Calculated properties

Formula; Symmetry; System; Functional; Remark; Result
Fr3HBrF; C2/m, No. 12; -; r2SCAN+SOC; doubtful: it includes the strain energy of another functional's geometry; formation energy -1.6 eV per atom
LaNiSi2; -; thin (11-20)-oriented layer, about 8 Å thick (on the ordered crystal's own axes), with Y for the outermost La; r2SCAN; -; work function 4.1 eV
orthorhombic RuB2(100) surface; -; 4.3 Å film; r2SCAN; -; density of states within about 0.2 eV of the Fermi level 0.362 states/eV per atom
Y2Al3Si2(001) surface; C2/m, No. 12; 19.3 Å film; PBEsol; -; work function 3.8 eV
Al3B5N5P3; Cm, No. 8; 2D slab, 1 layer; r2SCAN+D3(BJ)-ATM; -; formation energy -0.6 eV per atom
β-TeO3; -; calcium dopant on a tellurium site (Ca_Te), 1 in 8; r2SCAN+D3(BJ); doubtful: it includes the strain energy of another functional's geometry; substitution energy 3.5 eV
Ti2NbCN2(100) surface; I4mm, No. 107; 4.6 Å film; r2SCAN; -; work function 3.5 eV
ordered Si0.5Ge0.25Sn0.25; I212121, No. 24; gallium dopant on a silicon site (Ga_Si) (next to 2 Ge and 2 Si), 1 in 16; r2SCAN; -; "lattice constant a 5.755 Å; lattice constant b 5.757 Å; lattice constant c 11.68 Å; mean distance from the doped site to its 4 nearest neighbours 2.444 Å; change in volume per atom 0.443 %"
PdIn2(100) surface; I4/mcm, No. 140; 6.5 Å film; r2SCAN; doubtful; density of states within about 0.2 eV of the Fermi level 0.476 states/eV per atom
Mg2CuF8; C2/m, No. 12; -; HSE06; -; "largest spin moment on one atom 0.562 μB; median energy of the optical transitions 3.273 eV"
BaSn2O3(001) surface; Imma, No. 74; 15.4 Å film; r2SCAN; -; electron affinity 3.2 eV
ZrPtPd2(001) surface; Cmcm, No. 63; 6.9 Å film; PBEsol; -; calculated band gap 0.0 eV